Simulation summary

Q: What does r2SCAN give for CuMn2Co3O8 [R-3m, no. 166]?
A: The maximum local spin moment is 4.270 μB.

Task: estimate the PBEsol+DMFT result for γ-TiAl [P4/mmm] (-1% uniaxial strain along [001]).
Answer: largest long-lived d-shell local moment in the paramagnetic state 0.284 μB, instantaneous d-shell moment (maximum over sites) 1.660 μB and quasi-particle mass in units of the bare band mass 1.295

Task: estimate the rev-vdW-DF2 result for GePTe3 [R-3].
Answer: ΔEf 0.09 eV per atom

Q: What does MACE-MPA-0+D3(BJ) (machine-learned potential) give for Mg2GeO4 [C2/m, no. 12]?
A: The ΔEf is -2.44 eV per atom.

Q: What does r2SCAN+rVV10 give for La2LuNiAl3Ge2 [Amm2, no. 38] (under uniaxial strain of +3% in the [010] direction)?
A: The average DOS within approximately ±0.2 eV of the Fermi level is 0.466 states/eV per atom.

Task: estimate the vdW-DF3-opt2 result for Ga4BPAs4 [Imm2, no. 44] ((100) in-plane biaxial strain of -1%).
Answer: V/N 20.3 A^3/atom

Q: What does r2SCAN give for CuZnSi2O6 [P3m1]?
A: The ΔEf is -1.69 eV per atom.

Q: What does r2SCAN give for La3SnN2 [I4/mmm, no. 139] (P = 3 GPa)?
A: The volumetric strain is -3.341 %.

Task: estimate the MS0 result for Ba2IrPtO6 [Fm-3m, no. 225].
Answer: average DOS within approximately ±0.2 eV of the Fermi level 1.121 states/eV per atom

Task: estimate the LDA result for Ti3Sn [Pm-3m, no. 221].
Answer: average DOS within approximately ±0.2 eV of the Fermi level 1.468 states/eV per atom

Task: estimate the PET-OMat-S (machine-learned potential) result for scheelite-type SmAsO4.
Answer: V/N 12.7 A^3/atom

Task: estimate the r2SCAN result for AuCu5 [P-62m, no. 189].
Answer: V/N 12.6 A^3/atom

Q: What does HSE06 give for MnFe5GeGa [Amm2, no. 38] (under uniaxial strain of +1% in the [010] direction)?
A: The average DOS within approximately ±0.2 eV of the Fermi level is 0.317 states/eV per atom, the spin polarisation in the vicinity of the Fermi level is -17.02 % and the maximum local spin moment is 4.005 μB.

Task: estimate the r2SCAN result for B11 TiAg [P4/nmm] (-1.6% uniaxial strain along [110]).
Answer: strain energy Es 1.069 meV/atom and longitudinal stress in uniaxial tension (+) or compression (−) -1.167 GPa

Task: estimate the r2SCAN result for A15 Nb3Al [Pm-3n, no. 223] (under uniaxial strain of -1% in the [001] direction).
Answer: average DOS within approximately ±0.2 eV of the Fermi level 1.416 states/eV per atom, strain energy Es -0.302 meV/atom and longitudinal stress in uniaxial tension (+) or compression (−) -0.808 GPa

Q: What does r2SCAN give for Pd2PtZn2O8 [C2/m, no. 12]?
A: The ΔEf is -0.89 eV per atom.

Task: estimate the rev-vdW-DF2 result for CrSiSe3 [R-3, no. 148].
Answer: V/N 21.8 A^3/atom

Q: What does MACE-MPA-0 (machine-learned potential) give for ScPd2Sb [Fm-3m, no. 225]?
A: The minimum optical phonon frequency ω_min at the Γ point (imaginary modes negative) is 86.64 cm^-1.

Task: estimate the LDA result for V3Mo3RhGa [R3].
Answer: calculated band gap Eg 0.00 eV

Q: What does HSE06+BSE give for CsIBr6 [R-3]?
A: The binding energy Eb of the lowest-energy direct exciton is 1.378 eV and the energy of the first bright exciton is 1.934 eV.

Task: estimate the r2SCAN result for NaLiNb2Te4 [P-3m1, no. 164] (fixed NaLiNb2Se4 cell).
Answer: compression modulus 133 GPa

Q: What does PBEsol+DMFT give for TaRh [P4/mmm, no. 123]?
A: The largest long-lived d-shell local moment in the paramagnetic state is 0.038 μB, the instantaneous d-shell moment (maximum over sites) is 1.252 μB and the quasi-particle mass in units of the bare band mass is 1.034.

Q: What does PET-OMAD-S (machine-learned potential) give for Nb2Rh2AlSb [I-42d, no. 122]?
A: The V/N is 18.4 A^3/atom.

Task: estimate the PBEsol result for Ba2SrCaSe3S [C2/m, no. 12] (ordering with C2/m symmetry, 42% of pairs unlike).
Answer: ΔEf -2.07 eV per atom